DFT results

## P2_1/c MoO2(100)/R-3m LiCoO2(0001) stack, fit 2
r2SCAN+rVV10 with HSE06 band edges results
remark: this method failed a lab check: a barrier's change between two metals on one substrate
n-type SBH: 2.51 eV
p-type SBH: 1.74 eV

## P63/mmc V2AlC(0001) on F-43m CdS(111)A
r2SCAN+rVV10 with HSE06 band edges results
remark: this method failed a lab check: a barrier's change between two metals on one substrate
n-type SBH: 0.285 eV
p-type SBH: 1.82 eV

## Fm-3m Au(100)/R-3m NaTlO2(10-14) stack
r2SCAN+rVV10 with HSE06 band edges results
remark: this method failed a lab check: a barrier's change between two metals on one substrate
n-type SBH: -0.0528 eV
p-type SBH: 1.88 eV

## P63/mmc Re(0001) on R-3c InBO3(10-11)
r2SCAN+rVV10 with HSE06 band edges results
remark: this method failed a lab check: a barrier's change between two metals on one substrate
n-type SBH: 1.30 eV
p-type SBH: 3.46 eV

## Y3Ge5 in contact with ZnS(001)
r2SCAN with HSE06 band edges results
remark: this method failed a lab check: a barrier's change between two contacts on one III–V crystal; this method failed a lab check: a barrier's change between two nitrides or other such compounds on Si or Ge
n-type SBH: 0.643 eV
p-type SBH: 2.72 eV

## Pnma PtSi(011)/I-42d AgGaTe2(110) stack
r2SCAN+rVV10 with HSE06 band edges results
remark: this method failed a lab check: a barrier's change between two metals on one substrate
n-type SBH: 0.520 eV
p-type SBH: 0.538 eV

## P4/mmm TiAl(110)/F-43m GaAs(110) stack, fit 2
r2SCAN+rVV10 with HSE06 band edges results
remark: this method failed a lab check: a barrier's change between two metals on one substrate
n-type SBH: 0.696 eV
p-type SBH: 0.609 eV

## P6_3/mmc C(0001)/Pbcn AlTaO4(010) stack
r2SCAN+rVV10 with HSE06 band edges results
remark: this method failed a lab check: a barrier's change between two metals on one substrate
n-type SBH: 1.89 eV
p-type SBH: 3.09 eV

## Sn(100)/Al2O3(0001) (corundum type) interface
r2SCAN+rVV10 with HSE06 band edges results
n-type SBH: 4.75 eV

## Fm-3m Pt(100)/I4/mcm TlInSe2(110) stack
r2SCAN+rVV10 with HSE06 band edges results
remark: this method failed a lab check: a barrier's change between two metals on one substrate
n-type SBH: -0.00139 eV
p-type SBH: 0.950 eV

## TiAl in contact with AlSb(001)
r2SCAN with HSE06 band edges results
remark: this method failed a lab check: a barrier's change between two contacts on one III–V crystal; this method failed a lab check: a barrier's change between two nitrides or other such compounds on Si or Ge
n-type SBH: 0.988 eV
p-type SBH: 0.583 eV

## P6_3/mmc TaS2(0001)/P6_3mc CdS(10-10) stack
r2SCAN+rVV10 with HSE06 band edges results
remark: this method failed a lab check: a barrier's change between two metals on one substrate
n-type SBH: 1.56 eV
p-type SBH: 0.628 eV

## Fm-3m Au(111)/Fdd2 Au2O3(010) stack
r2SCAN+rVV10 with HSE06 band edges results
remark: this method failed a lab check: a barrier's change between two metals on one substrate
n-type SBH: 1.37 eV
p-type SBH: 1.13 eV

## Pm-3m LaMg(100)/Cm InGa3N4(010) [wurtzite (11-20)] stack
r2SCAN+rVV10 with HSE06 band edges results
remark: this method failed a lab check: a barrier's change between two metals on one substrate
n-type SBH: 0.505 eV
p-type SBH: 1.68 eV

## P4_2/mnm IrO2(100)/Pnma YCrO3(100) stack, fit 2
r2SCAN+rVV10 with HSE06 band edges results
remark: this method failed a lab check: a barrier's change between two metals on one substrate
n-type SBH: 2.39 eV
p-type SBH: 2.04 eV

## P-31c Ti3O(0001)/F-43m BN(111)B stack
r2SCAN+rVV10 with HSE06 band edges results
remark: this method failed a lab check: a barrier's change between two metals on one substrate
n-type SBH: 4.62 eV
p-type SBH: 1.18 eV

## P6/mmm YSi2(11-20)/I-42d CuAlTe2(110) stack, fit 2
r2SCAN+rVV10 with HSE06 band edges results
remark: this method failed a lab check: a barrier's change between two metals on one substrate
n-type SBH: 1.41 eV
p-type SBH: 0.698 eV

## Ir(111) contact to ML GaS
r2SCAN+rVV10 with HSE06 band edges results
remark: this method failed a lab check: a barrier's change between two contacts, against spectra
n-type SBH: 0.942 eV
p-type SBH: 2.33 eV

## Ir(111)/Pb-terminated tetragonal perovskite-type PbTiO3(100) interface
r2SCAN+rVV10 with HSE06 band edges results
n-type SBH: 1.36 eV

## Pm-3m ThRh3(110) on Pnma LaYO3(100)
r2SCAN+rVV10 with HSE06 band edges results
remark: this method failed a lab check: a barrier's change between two metals on one substrate
n-type SBH: 2.83 eV
p-type SBH: 3.52 eV

## I4/mmm MoSi2(001) on R-3m BaSiF6(10-10)
r2SCAN+rVV10 with HSE06 band edges results
remark: this method failed a lab check: a barrier's change between two metals on one substrate
n-type SBH: 3.46 eV
p-type SBH: 6.86 eV

## Pm-3m YMg(100)/Pnnm RuP2(101) stack
r2SCAN+rVV10 with HSE06 band edges results
remark: this method failed a lab check: a barrier's change between two metals on one substrate
n-type SBH: 0.551 eV
p-type SBH: 0.495 eV

## Pm-3m NdB6(111) on P3121 BaZnO2(0001)
r2SCAN+rVV10 with HSE06 band edges results
remark: this method failed a lab check: a barrier's change between two metals on one substrate; 4f levels left out
n-type SBH: 0.464 eV
p-type SBH: 3.52 eV

## Ir(111)/orthorhombic perovskite-type LaScO3(100) interface
r2SCAN+rVV10 with HSE06 band edges results
n-type SBH: 3.16 eV

## TaC(100) contact to ML GeSe
r2SCAN+rVV10 with HSE06 band edges results
remark: this method failed a lab check: a barrier's change between two contacts, against spectra
n-type SBH: 0.450 eV
p-type SBH: 1.42 eV

## amorphous La0.8Si0.2O1.37N0.15 on GaN
r2SCAN with hybrid band edges results
remark: a learned potential made the glass; this method failed a lab check: barrier for electrons
conduction band offset (insulator relative to the semiconductor): 1.96 eV

## I4/mmm TiAl3(112)/Fd-3m La2Hf2O7(110) stack
r2SCAN+rVV10 with HSE06 band edges results
remark: this method failed a lab check: a barrier's change between two metals on one substrate
n-type SBH: 2.06 eV
p-type SBH: 3.85 eV

## Ag in contact with Ge(110)
r2SCAN with HSE06 band edges results
n-type SBH: 0.635 eV
p-type SBH: 0.0177 eV
observed: Ag on Ge: Schottky barrier for electrons = 0.54 eV (300 K)

## P6_3/mmc TiSe(10-10)/P-4m2 AlGaAs2(100) [zincblende (110)] stack
r2SCAN+rVV10 with HSE06 band edges results
remark: this method failed a lab check: a barrier's change between two metals on one substrate
n-type SBH: 1.03 eV
p-type SBH: 0.721 eV

## monolayer MoSe2 on Cr(100)
r2SCAN+rVV10 with HSE06 band edges results
remark: this method failed a lab check: a barrier's change between two contacts, against spectra
n-type SBH: 0.671 eV
p-type SBH: 1.13 eV

## Pm-3m NbRh3(110)/C2/m Al2O3(100) stack
r2SCAN+rVV10 with HSE06 band edges results
remark: this method failed a lab check: a barrier's change between two metals on one substrate
n-type SBH: 2.50 eV
p-type SBH: 4.14 eV

## Pd(111) contact to ML SnO
r2SCAN+rVV10 with HSE06 band edges results
remark: the sheet didn't stay whole; this method failed a lab check: a barrier's change between two contacts, against spectra
n-type SBH: 1.86 eV
p-type SBH: 2.13 eV